Calculated properties

a collision-limit estimate on r2SCAN-D4//PBE0-D3(BJ) predicts that the gas-phase reaction MoOBr3 → MoBr3 + O (remark: not checked against measurements) has an upper bound on log10(k∞/s⁻¹) at 200 °C of -51.3, an upper bound on log10(k∞/s⁻¹) at 300 °C of -39.4 and an upper bound on log10(k∞/s⁻¹) at 400 °C of -31.1.
a collision-limit estimate on ωB97M-V//PBE0-D3(BJ) predicts that the gas-phase reaction [Ag(OEt)]2 → 2 Ag(OEt) (remark: not checked against measurements) has an upper bound on log10(k∞/s⁻¹) at 200 °C of -0.8, an upper bound on log10(k∞/s⁻¹) at 300 °C of 2.7 and an upper bound on log10(k∞/s⁻¹) at 400 °C of 5.2.
a collision-limit estimate on PBE0-D3(BJ) gives the gas-phase reaction Zn(iPr-fmd)2 → Zn(iPr-fmd) + iPr-fmd (iPr-fmd: N,N'-diisopropylformamidinato) (remark: not checked against measurements) an upper bound on log10(k∞/s⁻¹) at 200 °C of -18.2, an upper bound on log10(k∞/s⁻¹) at 300 °C of -11.2 and an upper bound on log10(k∞/s⁻¹) at 400 °C of -6.3.
a collision-limit estimate on PBE0-D3(BJ) gives the gas-phase reaction [Mo(OH)5]2 → 2 Mo(OH)5 (remark: not checked against measurements; a ground state's spin is unsure; at the collision or kT/h limit) an upper bound on log10(k∞/s⁻¹) at 200 °C of 13.0 and an upper bound on log10(k∞/s⁻¹) at 300 °C of 13.1.
a collision-limit estimate on r2SCAN-D4//PBE0-D3(BJ) gives the gas-phase reaction HfCl4(NCMe) → HfCl4 + MeCN (NCMe: acetonitrile) (remark: not checked against measurements) an upper bound on log10(k∞/s⁻¹) at 200 °C of 9.7, an upper bound on log10(k∞/s⁻¹) at 300 °C of 11.0 and an upper bound on log10(k∞/s⁻¹) at 400 °C of 11.9.
a collision-limit estimate on r2SCAN-D4//PBE0-D3(BJ) predicts that the gas-phase reaction Sn(NMe2)3(OiPr) → Sn(NMe2)3 + OiPr (remark: not checked against measurements) has an upper bound on log10(k∞/s⁻¹) at 200 °C of -9.5, an upper bound on log10(k∞/s⁻¹) at 300 °C of -4.3 and an upper bound on log10(k∞/s⁻¹) at 400 °C of -0.7.
a collision-limit estimate on ωB97M(2)//PBE0-D3(BJ) predicts that the gas-phase reaction GeMe2 → GeMe + Me (remark: not checked against measurements; a structure keeps a stray imaginary mode) has an upper bound on log10(k∞/s⁻¹) at 200 °C of -12.5, an upper bound on log10(k∞/s⁻¹) at 300 °C of -7.3 and an upper bound on log10(k∞/s⁻¹) at 400 °C of -3.6.
a collision-limit estimate on PBE0-D3(BJ) gives the gas-phase reaction Pb(OMe)4 → Pb(OMe)3 + OMe (remark: not checked against measurements) an upper bound on log10(k∞/s⁻¹) at 200 °C of 3.3, an upper bound on log10(k∞/s⁻¹) at 300 °C of 6.0 and an upper bound on log10(k∞/s⁻¹) at 400 °C of 8.0.
a collision-limit estimate on CCSD(T)//PBE0-D3(BJ) gives the gas-phase reaction TaCl4(NH2) → TaCl3(NH2) + Cl (remark: not checked against measurements) an upper bound on log10(k∞/s⁻¹) at 200 °C of -23.8, an upper bound on log10(k∞/s⁻¹) at 300 °C of -16.5 and an upper bound on log10(k∞/s⁻¹) at 400 °C of -11.4.
a collision-limit estimate on PBE0-D3(BJ) predicts that the gas-phase reaction AlMe2Cl(OH2) → AlMe2Cl + H2O (remark: not checked against measurements) has an upper bound on log10(k∞/s⁻¹) at 200 °C of 8.2, an upper bound on log10(k∞/s⁻¹) at 300 °C of 9.6 and an upper bound on log10(k∞/s⁻¹) at 400 °C of 10.6.
a collision-limit estimate on r2SCAN-D4//PBE0-D3(BJ) predicts that the gas-phase reaction Fe(dmap)2 → Fe(dmap) + dmap (dmap: 1-dimethylamino-2-propoxo) (remark: not checked against measurements; the functionals disagree widely; a ground state's spin is unsure) has an upper bound on log10(k∞/s⁻¹) at 200 °C of -25.8, an upper bound on log10(k∞/s⁻¹) at 300 °C of -17.6 and an upper bound on log10(k∞/s⁻¹) at 400 °C of -11.8.
a collision-limit estimate on ωB97M(2)//PBE0-D3(BJ) gives the gas-phase reaction GeH2F2 → GeHF2 + H (remark: not checked against measurements) an upper bound on log10(k∞/s⁻¹) at 200 °C of -21.7, an upper bound on log10(k∞/s⁻¹) at 300 °C of -14.9 and an upper bound on log10(k∞/s⁻¹) at 400 °C of -10.1.
a collision-limit estimate on ωB97M(2)//PBE0-D3(BJ) gives the gas-phase reaction Pt(CO)3(PF3) → Pt(CO)2(PF3) + CO (remark: not checked against measurements; at the collision or kT/h limit) an upper bound on log10(k∞/s⁻¹) at 400 °C of 13.1.
a collision-limit estimate on PBE0-D3(BJ) predicts that the gas-phase reaction ZrCl3I → ZrCl2I + Cl (remark: not checked against measurements) has an upper bound on log10(k∞/s⁻¹) at 200 °C of -34.9, an upper bound on log10(k∞/s⁻¹) at 300 °C of -25.8 and an upper bound on log10(k∞/s⁻¹) at 400 °C of -19.4.
a collision-limit estimate on PBE0-D3(BJ) predicts that the gas-phase reaction W(CF3)Cl5 → WCl5 + CF3 (remark: not checked against measurements; spin-orbit coupling is treated only roughly; at the collision or kT/h limit) has an upper bound on log10(k∞/s⁻¹) at 400 °C of 13.1.
a collision-limit estimate on ωB97M(2)//PBE0-D3(BJ) gives the gas-phase reaction Y(nPr)3 → Y(nPr)2 + nPr (remark: not checked against measurements) an upper bound on log10(k∞/s⁻¹) at 200 °C of -9.9, an upper bound on log10(k∞/s⁻¹) at 300 °C of -4.6 and an upper bound on log10(k∞/s⁻¹) at 400 °C of -0.9.
a collision-limit estimate on ωB97M(2)//PBE0-D3(BJ) predicts that the gas-phase reaction AgCp → Ag + Cp (remark: not checked against measurements) has an upper bound on log10(k∞/s⁻¹) at 200 °C of -0.6, an upper bound on log10(k∞/s⁻¹) at 300 °C of 2.4 and an upper bound on log10(k∞/s⁻¹) at 400 °C of 4.4.
a collision-limit estimate on ωB97M(2)//PBE0-D3(BJ) predicts that the gas-phase reaction InMe2(NHMe) → InMe2 + NHMe (remark: not checked against measurements) has an upper bound on log10(k∞/s⁻¹) at 200 °C of -13.6, an upper bound on log10(k∞/s⁻¹) at 300 °C of -7.9 and an upper bound on log10(k∞/s⁻¹) at 400 °C of -3.9.
a collision-limit estimate on ωB97M(2)//PBE0-D3(BJ) gives the gas-phase reaction TaCl3(OH)2 → TaCl2(OH)2 + Cl (remark: not checked against measurements) an upper bound on log10(k∞/s⁻¹) at 200 °C of -26.1, an upper bound on log10(k∞/s⁻¹) at 300 °C of -18.5 and an upper bound on log10(k∞/s⁻¹) at 400 °C of -13.2.
a collision-limit estimate on PBE0-D3(BJ) gives the gas-phase reaction [In(OSiMe3)3]2 → 2 In(OSiMe3)3 (remark: not checked against measurements) an upper bound on log10(k∞/s⁻¹) at 200 °C of -6.5, an upper bound on log10(k∞/s⁻¹) at 300 °C of -1.4 and an upper bound on log10(k∞/s⁻¹) at 400 °C of 2.1.
a collision-limit estimate on ωB97M-V//PBE0-D3(BJ) predicts that the gas-phase reaction SiEt3 → SiEt2 + Et (remark: not checked against measurements) has an upper bound on log10(k∞/s⁻¹) at 200 °C of -6.5, an upper bound on log10(k∞/s⁻¹) at 300 °C of -1.9 and an upper bound on log10(k∞/s⁻¹) at 400 °C of 1.3.
a collision-limit estimate on CCSD(T)//PBE0-D3(BJ) predicts that the gas-phase reaction Ti(SiMe3)Cl3 → TiCl3 + SiMe3 (remark: not checked against measurements) has an upper bound on log10(k∞/s⁻¹) at 200 °C of -2.6, an upper bound on log10(k∞/s⁻¹) at 300 °C of 1.2 and an upper bound on log10(k∞/s⁻¹) at 400 °C of 3.9.
a collision-limit estimate on ωB97M-V//PBE0-D3(BJ) predicts that the gas-phase reaction Hf(NMe2)3(OiPr) → Hf(NMe2)2(OiPr) + NMe2 (remark: not checked against measurements) has an upper bound on log10(k∞/s⁻¹) at 200 °C of -23.0, an upper bound on log10(k∞/s⁻¹) at 300 °C of -15.5 and an upper bound on log10(k∞/s⁻¹) at 400 °C of -10.2.
a collision-limit estimate on r2SCAN-D4//PBE0-D3(BJ) predicts that the gas-phase reaction GaI2 → GaI + I (remark: not checked against measurements) has an upper bound on log10(k∞/s⁻¹) at 200 °C of 1.8, an upper bound on log10(k∞/s⁻¹) at 300 °C of 4.1 and an upper bound on log10(k∞/s⁻¹) at 400 °C of 5.7.
a collision-limit estimate on CCSD(T)//PBE0-D3(BJ) gives the gas-phase reaction Y(NHMe)3 → Y(NHMe)2 + NHMe (remark: not checked against measurements) an upper bound on log10(k∞/s⁻¹) at 200 °C of -22.0, an upper bound on log10(k∞/s⁻¹) at 300 °C of -14.8 and an upper bound on log10(k∞/s⁻¹) at 400 °C of -9.8.
a collision-limit estimate on PBE0-D3(BJ) gives the gas-phase reaction GeH3Ph → GeH3 + Ph (remark: not checked against measurements) an upper bound on log10(k∞/s⁻¹) at 200 °C of -21.0, an upper bound on log10(k∞/s⁻¹) at 300 °C of -14.2 and an upper bound on log10(k∞/s⁻¹) at 400 °C of -9.4.
a collision-limit estimate on ωB97M-V//PBE0-D3(BJ) predicts that the gas-phase reaction Ta(NtBu)(OMe)3 → Ta(NtBu)(OMe)2 + OMe (remark: not checked against measurements) has an upper bound on log10(k∞/s⁻¹) at 200 °C of -30.5, an upper bound on log10(k∞/s⁻¹) at 300 °C of -21.5 and an upper bound on log10(k∞/s⁻¹) at 400 °C of -15.2.
a collision-limit estimate on r2SCAN-D4//PBE0-D3(BJ) gives the gas-phase reaction Ru(guan)2 → Ru(guan) + guan (guan: N,N'-diisopropyl-2-dimethylamidoguanidinato) (remark: not checked against measurements; a ground state's spin is unsure) an upper bound on log10(k∞/s⁻¹) at 200 °C of -25.5, an upper bound on log10(k∞/s⁻¹) at 300 °C of -17.2 and an upper bound on log10(k∞/s⁻¹) at 400 °C of -11.4.
a collision-limit estimate on PBE0-D3(BJ) predicts that the gas-phase reaction TiBr4 → TiBr3 + Br (remark: not checked against measurements) has an upper bound on log10(k∞/s⁻¹) at 200 °C of -15.8, an upper bound on log10(k∞/s⁻¹) at 300 °C of -10.0 and an upper bound on log10(k∞/s⁻¹) at 400 °C of -5.9.
a collision-limit estimate on ωB97M-V//PBE0-D3(BJ) predicts that the gas-phase reaction [Ga(vinyl)3]2 → 2 Ga(vinyl)3 (remark: not checked against measurements; the dimer is a loose pair; at the collision or kT/h limit) has an upper bound on log10(k∞/s⁻¹) at 300 °C of 13.1.
a collision-limit estimate on r2SCAN-D4//PBE0-D3(BJ) gives the gas-phase reaction CoCl2(NCMe) → CoCl2 + MeCN (NCMe: acetonitrile) (remark: not checked against measurements) an upper bound on log10(k∞/s⁻¹) at 200 °C of 6.0, an upper bound on log10(k∞/s⁻¹) at 300 °C of 7.7 and an upper bound on log10(k∞/s⁻¹) at 400 °C of 8.9.
a collision-limit estimate on r2SCAN-D4//PBE0-D3(BJ) predicts that the gas-phase reaction TiCp2H2 → TiCp2H + H (remark: not checked against measurements) has an upper bound on log10(k∞/s⁻¹) at 200 °C of -8.5, an upper bound on log10(k∞/s⁻¹) at 300 °C of -4.2 and an upper bound on log10(k∞/s⁻¹) at 400 °C of -1.1.